Calculated properties

Q: What does ωB97M-V/SMD//B3LYP-D4 give for the second intermediate in the aqueous cleavage of the Ge-Ge bond of Ge(OH)F2-GeH3 (a cluster model of germanium) by water (3 further explicit waters, in pure water, associative path; at this point: with the bond broken and a new group on the center)?
A: The central Ge atomic charge (IAO) is 1.91 e and the intrinsic atomic orbital (IAO) charge of the departing germanium is -0.30 e.

Q: What does ωB97M-V/SMD//B3LYP-D4 give for the intermediate in the aqueous cleavage of the Ge-Ge bond of GeH(GeH3)(OH)-GeH3 (a cluster model of germanium) by water (helped by H3PO4) (3 further explicit waters, etchant at 1 mol/L, direct path with no adduct; at this point: with the bond broken and a new group on the center)?
A: The central Ge atomic charge (IAO) is 1.03 e and the intrinsic atomic orbital (IAO) charge of the departing germanium is -0.31 e.